Calculated properties

Cs2GeSi [Ibca]; r2SCAN; energy of formation -0.2 eV/atom
La2ScGa [I4/mmm]; r2SCAN; energy of formation -0.4 eV/atom
Sc4CS3 [C2/c]; r2SCAN; energy of formation -1.9 eV/atom
ZnO [P63/mmc]; r2SCAN; energy of formation -1.4 eV/atom; vs expt.: ZnO (zincite, P63mc): formation enthalpy -348.3 kJ/mol (298 K)
Pa2GaC2 [I4/mmm]; r2SCAN; energy of formation -0.4 eV/atom
Li2Nb3O3 [C2/m]; r2SCAN; energy of formation -1.9 eV/atom
SrO2 [P6_3/mmc]; r2SCAN; energy of formation -1.9 eV/atom; vs expt.: SrO2 (I4/mmm): formation enthalpy -154 kcal/mol (298 K)
CaCuZnMnSe4 [R3m]; r2SCAN; energy of formation -1.0 eV/atom